Calculations on NiAl (Pm-3m, cubic) (under a constant hydrostatic pressure of 8 GPa, in tension along [111], other stresses relaxed, stress and strain counted from the hydrostatic state) with RPBE (remark: not checked against measurements; in r2SCAN an instability sets in before the peak) yield an ideal tensile strength (first maximum of the true stress) of 25.2 GPa and a nominal tensile strain at the stress maximum of 25 %.
With DFT (r2SCAN), we obtain for an ordered alloy with C on 1 of 8 Si sites in Si (Fd-3m, cubic) (neutral Si7C cell of symmetry P-43m, in tension along [111], other stresses relaxed) (remark: not checked against measurements; earlier instabilities weren't tested) an ideal tensile strength (first maximum of the true stress) of 18.9 GPa, a nominal tensile strain at the stress maximum of 11.8 % and an ideal tensile strength change (σ<sub>alloy</sub> − σ<sub>host</sub>)/σ<sub>host</sub> of -11.7 %.
Calculations on the Σ5 (310)[001] symmetric tilt grain boundary in bcc Mo (pulled along its normal at 0 K with the lateral lattice held, 26-site bicrystal 3.2 Å across at its narrowest with boundaries 13 Å apart, 450 eV cutoff) with RPBE (remark: not checked against measurements; usually a few % past an instability) yield an ideal strength in tension, taken as the highest normal stress of 30.1 GPa.
Calculations on an ordered alloy with Al on 1 of 6 Ga sites in GaN (P6<sub>3</sub>mc, hexagonal) (wurtzite structure, neutral Ga5AlN6 cell of symmetry P31m, in tension along [0001], other stresses relaxed) with DFT-PBEsol (remark: not checked against measurements; earlier instabilities weren't tested) yield an ideal tensile strength (first maximum of the true stress) of 34.7 GPa, a nominal tensile strain at the stress maximum of 14 % and an ideal tensile strength change (σ<sub>alloy</sub> − σ<sub>host</sub>)/σ<sub>host</sub> of 3.4 %.
Calculations on GaP (F-43m, cubic) (in tension along [111], other stresses relaxed) with RPBE (remark: the same calculation in r2SCAN missed its lab check) yield an ideal tensile strength (first maximum of the true stress) of 12.5 GPa.
With HSE06 on r²SCAN geometries, we obtain for HfO<sub>2</sub> (P2<sub>1</sub>/c, monoclinic) (baddeleyite structure, axes a < b < c, β = 100°, in tension along [100], other stresses relaxed) (remark: the same calculation in r2SCAN missed its lab check) an ideal tensile strength estimated at the r2SCAN peak strain of 28.0 GPa.
Calculations on CaF<sub>2</sub> (Fm-3m, cubic) (fluorite-type structure, in tension along [100], other stresses relaxed) with HSE06 on r²SCAN geometries (remark: the same calculation in r2SCAN missed its lab check; in r2SCAN an instability sets in before the peak) yield an ideal tensile strength estimated at the r2SCAN peak strain of 40.5 GPa.
Calculations on an ordered alloy with Si on 1 of 2 Ge sites in Ge (Fd-3m, cubic) (neutral GeSi cell of symmetry F-43m, in tension along [111], other stresses relaxed) with RPBE (remark: not checked against measurements; earlier instabilities weren't tested) yield an ideal tensile strength (first maximum of the true stress) of 14.4 GPa, a nominal tensile strain at the stress maximum of 17.5 % and an ideal tensile strength change (σ<sub>alloy</sub> − σ<sub>host</sub>)/σ<sub>host</sub> of 32.3 %.
Calculations on CoSi<sub>2</sub> (Fm-3m, cubic) (fluorite-type structure, under a constant hydrostatic tension of 2 GPa, in tension along [111], other stresses relaxed, stress and strain counted from the hydrostatic state) with DFT (r2SCAN) (remark: not checked against measurements; the structure may change to another form before the highest stress; in r2SCAN an instability sets in before the peak) yield an ideal tensile strength (first maximum of the true stress) of 37.2 GPa and a nominal tensile strain at the stress maximum of 32.5 %.
Calculations on Ta (Im-3m) (under a constant hydrostatic tension of 2 GPa, in tension along [100], other stresses relaxed, stress and strain counted from the hydrostatic state) with RPBE (remark: not checked against measurements) yield an ideal tensile strength (first maximum of the true stress) of 11.9 GPa and a nominal tensile strain at the stress maximum of 16.6 %.
Calculations on InP (F-43m, cubic) (in tension along [211], other stresses relaxed) with HSE06 on r²SCAN geometries (remark: the same calculation in r2SCAN missed its lab check) yield an ideal tensile strength estimated at the r2SCAN peak strain of 13.0 GPa.
With DFT (r2SCAN), we obtain for the Σ3 (111)[1-10] symmetric tilt grain boundary in bcc W (pulled along its normal at 0 K with the lateral lattice held, 30-site bicrystal 4.5 Å across at its narrowest with boundaries 14 Å apart, 450 eV cutoff) (remark: not checked against measurements; usually a few % past an instability) an ideal strength in tension, taken as the highest normal stress of 46.6 GPa.
Calculations on MoP (P-6m2, hexagonal) (WC-type structure, in tension along [2-1-10], other stresses relaxed) with DFT (r2SCAN) (remark: this method missed its lab check) yield an ideal tensile strength (first maximum of the true stress) of 25.0 GPa and a ratio of theoretical strength to Young's modulus (σ<sub>th</sub>/E) of 0.083.
Calculations on AlN (P6<sub>3</sub>mc, hexagonal) (wurtzite structure, under a constant hydrostatic pressure of 4 GPa, in tension along [2-1-10], other stresses relaxed, stress and strain counted from the hydrostatic state) with DFT (r2SCAN) (remark: not checked against measurements) yield an ideal tensile strength (first maximum of the true stress) of 34.4 GPa and a nominal tensile strain at the stress maximum of 15 %.
With DFT-PBEsol, we obtain for LiNbO<sub>3</sub> (R3c, rhombohedral) (LiNbO3-type structure, in tension along [10-11], other stresses relaxed) (remark: the same calculation in r2SCAN missed its lab check; the structure may change to another form before the highest stress; in r2SCAN an instability sets in before the peak) an ideal tensile strength (first maximum of the true stress) of 11.6 GPa.
With HSE06 on r²SCAN geometries, we obtain for an ordered alloy with P on 1 of 8 As sites in GaAs (F-43m, cubic) (neutral Ga8As7P cell of symmetry F-43m, in tension along [111], other stresses relaxed) (remark: not checked against measurements; a rough estimate, from a coarse k-mesh; earlier instabilities weren't tested) an ideal tensile strength estimated at the r2SCAN peak strain of 13.3 GPa.
Calculations on the Σ5 (210)[001] symmetric tilt grain boundary in fcc Ir (pulled along its normal at 0 K with the lateral lattice held, 30-site bicrystal 3.9 Å across at its narrowest with boundaries 13 Å apart, 450 eV cutoff) with DFT (r2SCAN) (remark: not checked against measurements; a rearranged structure's, as it gave way in part first, so it may depend much on the loading steps; usually a few % past an instability) yield an ideal strength in tension, taken as the highest normal stress of 31.0 GPa.
With RPBE, we obtain for Al (Fm-3m, cubic) (under a constant hydrostatic tension of 2 GPa, in tension along [100], other stresses relaxed, stress and strain counted from the hydrostatic state) (remark: not checked against measurements; in r2SCAN an instability sets in before the peak) an ideal tensile strength (first maximum of the true stress) of 9.90 GPa and a nominal tensile strain at the stress maximum of 32.5 %.
Calculations on LiTaO3 (R3c) (LiNbO3-type structure, in tension along [10-1-1], other stresses relaxed) with HSE06 on r²SCAN geometries (remark: the same calculation in r2SCAN missed its lab check) yield an ideal tensile strength estimated at the r2SCAN peak strain of 9.43 GPa.
With RPBE, we obtain for TaN (P-6m2, hexagonal) (WC-type structure, under a constant hydrostatic pressure of 8 GPa, in tension along [2-1-10], other stresses relaxed, stress and strain counted from the hydrostatic state) (remark: not checked against measurements) an ideal tensile strength (first maximum of the true stress) of 63.1 GPa and a nominal tensile strain at the stress maximum of 22.5 %.
With DFT-PBEsol, we obtain for PtAl<sub>2</sub> (Fm-3m, cubic) (fluorite-type structure, in tension along [110], other stresses relaxed) (remark: the same calculation in r2SCAN missed its lab check; in r2SCAN an instability sets in before the peak; the crystal gives way abruptly) an ideal tensile strength (first maximum of the true stress) of 23.2 GPa.
Calculations on MgO (Fm-3m, cubic) (in tension along [100], other stresses relaxed) with RPBE (remark: the same calculation in r2SCAN missed its lab check; in r2SCAN an instability sets in before the peak) yield an ideal tensile strength (first maximum of the true stress) of 12.3 GPa.
With RPBE, we obtain for Nb (Im-3m, cubic) (in tension along [100], other stresses relaxed) (remark: the same calculation in r2SCAN missed its lab check; in r2SCAN an instability sets in before the peak) an ideal tensile strength (first maximum of the true stress) of 16.4 GPa.
With DFT (r2SCAN), we obtain for Ru<sub>2</sub>Al<sub>3</sub> (I4/mmm, tetragonal) (Os2Al3-type structure, in tension along [001], other stresses relaxed) (remark: this method missed its lab check) an ideal tensile strength (first maximum of the true stress) of 17.6 GPa and a ratio of theoretical strength to Young's modulus (σ<sub>th</sub>/E) of 0.071.